Calculated properties

- CoAl (cobalt monoaluminide) (Pm-3m, no. 221), free-standing (110) nanofilm (thickness 0.4 nm), 2 monolayers: r²SCAN on rescaled PBEsol geometries (remark: functionals differ widely on its moments) largest atomic magnetic moment 1.33 μB, lowest atomic magnetic moment (negative if opposed to the largest) -0.03 μB, net sum of the atomic magnetic moments (per 4-atom cell) 2.60 μB
- amorphous Al2O3 with 7.2×10¹⁴ OH/cm², reaction [C11H19O2]* + Mo(CO)6 → [C11H19O2]Mo(CO)5* + CO at a full inhibitor layer of 2,2,6,6-tetramethyl-3,5-heptanedione (enol) (bound by Hthd + OH* → C11H19O2* + H2O; 1.8 per nm²), less one molecule per cell,, 1.11 nm² supercell, gas pressure 10 Pa: transition-state theory on r²SCAN+rVV10 (remark: not checked against measurements; one patch of a glass that a learned potential made; the slab has a lower form; with estimated vibrations) log10 of the prefactor of the reaction from the adsorbed state in s⁻¹ (250 °C) 11.8, log10 of the rate constant of the reaction from the adsorbed state in s⁻¹ (250 °C) -6.5
- B-doped wurtzite AlN with B on 16.7% of cation sites, filling adjacent (0001) planes one after another, no external stress, supercell composition Al40B8N48: r²SCAN+rVV10 volume per cation site 19.77 Å³, c/a ratio 1.566, mean internal parameter u 0.3750
- bare Si(100), with buckled dimers (p(2×2)), Al atom (bonded to C and 2 Cl, and to Si of the surface) of intact adsorbed AlMeCl2, coverage 0.85 per nm²: PBEsol ΔSCF on r²SCAN+rVV10 geometries (remark: not checked against measurements; at best metastable, as a reacted form is lower) core-level Al 2p3/2 binding-energy shift (relative to Al bonded to C and 2 Cl in gaseous AlMeCl2) -2.19 eV
- alpha-germanium, substitutional Rh: DD-RSH-CAM (remark: an unsure finite-size correction; this method missed its lab check on levels) zero phonon line (electron capture at charge 0) 0.39 eV
- wurtzite AlN (P63mc), vacancy of Al, charge -1, spin 1, about Cs symmetry, nucleus: Al with 4 N at 1.87 to 1.89 Å, 1.87 Å from the atom with the most spin, mean of 2 alike: r²SCAN on HSE06 geometries quadrupole coupling eQVzz/h of ²⁷Al -3.65 MHz, net spin on the atom (in its Voronoi cell) -0.002 electrons
- Pt3Ti (Pm-3m, no. 221), (111) coherent twin boundary: r²SCAN (remark: rough) expansion normal to the fault 0.01 Å
- bare (110)-oriented molybdenum surface, C atom (in C2H5; bonded to 2 H and C, and to 3 Mo of the surface) of reacted EtI (split into C2H5 (on Mo) and I (on Mo)), adsorbed at a surface density of 0.89 × 10¹⁴ per cm²: r²SCAN+rVV10 (remark: other products may be lower) bond length C-H 1.13 Å, bond length C-C 1.52 Å, shortest bond length C-Mo (to the surface) 2.33 Å, longest bond length C-Mo (to the surface) 2.44 Å, height above the adsorbate-free surface's top heavy atom 1.8 Å
- polar orthorhombic (Pca21) HfO2 with Y on 12.5% of the cation sites and compensating vacancies on 3.12% of the O sites, (111) film at +2% biaxial strain, one quasi-random Hf28Y4O62 cell: r²SCAN (remark: not checked against measurements) mean static permittivity (at fixed strain) 28.1, static permittivity normal to the film (at fixed strain) 26.2, mean optical permittivity 4.55, static permittivity along the long axis a (at fixed strain) 21.4, static permittivity along b (at fixed strain) 27.6, static permittivity along the polar axis c (at fixed strain) 35.4
- Si2ON2 (Cmc21), interstitial Ar, in the growth that favours it most, with chemical potentials relative to the elements of 0 eV for Ar: r²SCAN with HSE06 band edges (remark: a lower state may be missing; not checked against measurements) formation energy with Fermi level at valence band top (charge 0) 2.44 eV, formation energy with Fermi level in mid gap 2.44 eV
- InGaZnO4 (indium gallium zinc oxide) (P2/m, no. 10), Li substitutional on Zn, Ga and Zn ordered in rows, charge +1, spin 1, about C1 symmetry, nucleus: Ga with 4 O at 1.84 to 1.87 Å, 2.66 Å from the atom with the most spin: PBEsol on HSE06 geometries quadrupole coupling eQVzz/h of ⁶⁹Ga 8.28 MHz, net spin on the atom (in its Voronoi cell) -0.002 electrons
- N-Si2 dangling bond near the polar GaN/Si3N4 interfaces, 2.4 Å into the amorphous Si3N4 from interface 2, the N face, (000-1), of GaN against Si3N4, total charge +1, reaction: N-H + H on an anion → bare N + H2: r²SCAN (remark: one path at one site in one model; a lower spin state wasn't relaxed; not checked against measurements) energy of the transition state relative to the neutral dangling bond alone, H2 in the gas and a hole at the valence edge of GaN 0.97 eV
- corundum-type gallia, B substitutional on Ga, growth conditions chosen to minimise the dopant's formation energy, chemical potentials of -1.53 eV (B) and -0.17 eV (Ga) referenced to the elements: r²SCAN with HSE06 band edges + a polaron self-interaction correction (remark: not checked against measurements) formation energy with Fermi level at valence band top (charge +1) 0.34 eV
- interstitial H near the a-ZrO2/a-Al2O3 interface, z = 2.8 Å into a-ZrO2 (z = 0 at interface 1), nearest bonded atoms 1 O at q = +1 and 2 Zr at q = -1: HSE (remark: one site in one model; a metastable level; the glass itself may hold the carrier; the H stays a proton, with its electrons on the stack's own atoms; its depth differs with its charge; this method missed its lab check) transition level above valence band of amorphous ZrO2 (+1/0) 4.68 eV, transition level below conduction band of amorphous ZrO2 (+1/0) 0.39 eV, transition level above valence band of amorphous Al2O3 (+1/0) 4.71 eV, transition level below conduction band of amorphous Al2O3 (+1/0) 0.73 eV
- charge-compensated Co-doped tetragonal ZrO2 (P42/nmc) with Co on 9.38% of cation sites and vacancies on 4.69% of O sites, stress-free, Zr29Co3O61 SQS supercell, one configuration: r²SCAN (remark: the same calculation in r2SCAN+rVV10 missed its lab check) energy relative to the polar Pca21 phase -31.9 meV per formula unit
- amorphous InZnO_x (In/Zn = 1/1), Zn atom (neighbours O at 1.95, 1.96, 2.05 and 2.18 Å; H at 1.83 Å; nearest metal Zn at 2.76 Å; 1.83 Å from the defect) at an O vacancy holding one H (charge -1; as H on metal; the missing O was bonded to 3 In and 1 Zn; nearest metals In at 1.7 Å, In at 2.3 Å, In at 2.5 Å, In at 2.5 Å and Zn at 3.5 Å): HSE06 on r²SCAN geometries (remark: such values missed their lab check; a learned potential made the glass; it may ionize in a larger cell; metals trap two of the electrons, and in HSE06 such forms are almost never as stable as charge +1) quadrupole coupling C_Q of ⁶⁷Zn -11.5 MHz, field-gradient asymmetry η 0.80